{"formula": "CsTl3Se2", "sg": "C2/m, monoclinic", "xc": "r2SCAN+rVV10 shifted to the HSE06 gap", "calculated absorption edge offset above Eg [eV]": 0.62, "photon energy hν at the 10 per micron onset of direct absorption [eV]": 2.05, "α_dir(589 nm) [per μm]": 12, "theoretical maximum power conversion efficiency of a 0.5 μm thick solar cell from direct absorption [%]": 15.6}
{"formula": "Cs2NpI2Br4", "sg": "I4/mmm, tetragonal", "xc": "r2SCAN+rVV10 shifted to the HSE06 gap", "calculated absorption edge offset above Eg [eV]": 0.38, "photon energy hν at the 10 per micron onset of direct absorption [eV]": 3.73, "α_dir(589 nm) [per μm]": 0.00, "theoretical maximum power conversion efficiency of a 0.5 μm thick solar cell from direct absorption [%]": 5.0}
{"formula": "Li3MnTi2Se6", "sg": "P-1, triclinic", "xc": "r2SCAN shifted to the HSE06 gap", "calculated absorption edge offset above Eg [eV]": 0.21, "photon energy hν at the 10 per micron onset of direct absorption [eV]": 1.63, "α_dir(589 nm) [per μm]": 25, "theoretical maximum power conversion efficiency of a 0.5 μm thick solar cell from direct absorption [%]": 27.7}
{"formula": "Sr6AsP2N", "sg": "P21/c", "xc": "r2SCAN+rVV10 shifted to the HSE06 gap", "calculated absorption edge offset above Eg [eV]": 0.18, "photon energy hν at the 10 per micron onset of direct absorption [eV]": 2.34, "α_dir(589 nm) [per μm]": 3.7, "theoretical maximum power conversion efficiency of a 0.5 μm thick solar cell from direct absorption [%]": 26.6}
{"formula": "CaFe3O5", "sg": "Cmcm, orthorhombic", "xc": "r2SCAN+U shifted to the HSE06 gap", "calculated absorption edge offset above Eg [eV]": 0.00, "photon energy hν at the 10 per micron onset of direct absorption [eV]": 2.10, "α_dir(589 nm) [per μm]": 10, "theoretical maximum power conversion efficiency of a 0.5 μm thick solar cell from direct absorption [%]": 19.7}
{"formula": "InSbSe", "sg": "Cm, monoclinic", "xc": "r2SCAN+rVV10 shifted to the HSE06 gap", "calculated absorption edge offset above Eg [eV]": 0.30, "photon energy hν at the 10 per micron onset of direct absorption [eV]": 1.90, "α_dir(589 nm) [per μm]": 14, "theoretical maximum power conversion efficiency of a 0.5 μm thick solar cell from direct absorption [%]": 24.4}
{"formula": "KLi2PSe4", "sg": "I-42m, tetragonal", "xc": "r2SCAN+rVV10 shifted to the HSE06 gap", "calculated absorption edge offset above Eg [eV]": 1.01, "photon energy hν at the 10 per micron onset of direct absorption [eV]": 4.08, "α_dir(589 nm) [per μm]": 0.00, "theoretical maximum power conversion efficiency of a 0.5 μm thick solar cell from direct absorption [%]": 3.3}
{"formula": "ScV2O6", "sg": "Cm, monoclinic", "xc": "r2SCAN+U shifted to the HSE06 gap", "calculated absorption edge offset above Eg [eV]": 0.07, "photon energy hν at the 10 per micron onset of direct absorption [eV]": 2.49, "α_dir(589 nm) [per μm]": 6.6, "theoretical maximum power conversion efficiency of a 0.5 μm thick solar cell from direct absorption [%]": 19.4}
{"formula": "TlNi2S3", "sg": "P-3m1, trigonal", "xc": "r2SCAN shifted to the HSE06 gap", "calculated absorption edge offset above Eg [eV]": 0.02, "photon energy hν at the 10 per micron onset of direct absorption [eV]": 1.40, "α_dir(589 nm) [per μm]": 53, "theoretical maximum power conversion efficiency of a 0.5 μm thick solar cell from direct absorption [%]": 30.5}
{"formula": "Sr2InSbS5", "sg": "Cmc21", "xc": "r2SCAN+rVV10 shifted to the HSE06 gap", "calculated absorption edge offset above Eg [eV]": 0.52, "photon energy hν at the 10 per micron onset of direct absorption [eV]": 2.95, "α_dir(589 nm) [per μm]": 0.00, "theoretical maximum power conversion efficiency of a 0.5 μm thick solar cell from direct absorption [%]": 10.3}
{"formula": "AgAlGeTe4", "sg": "I-4", "xc": "r2SCAN+rVV10 shifted to the HSE06 gap", "calculated absorption edge offset above Eg [eV]": 0.68, "photon energy hν at the 10 per micron onset of direct absorption [eV]": 1.95, "α_dir(589 nm) [per μm]": 28, "theoretical maximum power conversion efficiency of a 0.5 μm thick solar cell from direct absorption [%]": 14.7}
{"formula": "WSe2", "sg": "P-6m2, hexagonal", "xc": "r2SCAN+rVV10 shifted to the HSE06 gap", "calculated absorption edge offset above Eg [eV]": 0.42, "photon energy hν at the 10 per micron onset of direct absorption [eV]": 2.04, "α_dir(589 nm) [per μm]": 13, "theoretical maximum power conversion efficiency of a 0.5 μm thick solar cell from direct absorption [%]": 17.3}
{"formula": "AuNpCl6", "sg": "P-1, triclinic", "xc": "r2SCAN+rVV10 shifted to the HSE06 gap", "calculated absorption edge offset above Eg [eV]": 0.06, "photon energy hν at the 10 per micron onset of direct absorption [eV]": 2.59, "α_dir(589 nm) [per μm]": 2.5, "theoretical maximum power conversion efficiency of a 0.5 μm thick solar cell from direct absorption [%]": 22.2}
{"formula": "ordered Mg0.5Cd0.5GeP2", "sg": "I-4, tetragonal", "xc": "r2SCAN shifted to the HSE06 gap", "calculated absorption edge offset above Eg [eV]": 0.14, "photon energy hν at the 10 per micron onset of direct absorption [eV]": 2.75, "α_dir(589 nm) [per μm]": 0.00, "theoretical maximum power conversion efficiency of a 0.5 μm thick solar cell from direct absorption [%]": 16.0}
{"formula": "BaPdF5", "sg": "P-1, triclinic", "xc": "r2SCAN shifted to the HSE06 gap", "calculated absorption edge offset above Eg [eV]": 0.06, "photon energy hν at the 10 per micron onset of direct absorption [eV]": 2.45, "α_dir(589 nm) [per μm]": 0.00, "theoretical maximum power conversion efficiency of a 0.5 μm thick solar cell from direct absorption [%]": 11.3}
{"formula": "RbLa2CuS4", "sg": "Cmcm, orthorhombic", "xc": "r2SCAN+rVV10 shifted to the HSE06 gap", "calculated absorption edge offset above Eg [eV]": 1.06, "photon energy hν at the 10 per micron onset of direct absorption [eV]": 3.53, "α_dir(589 nm) [per μm]": 0.40, "theoretical maximum power conversion efficiency of a 0.5 μm thick solar cell from direct absorption [%]": 10.1}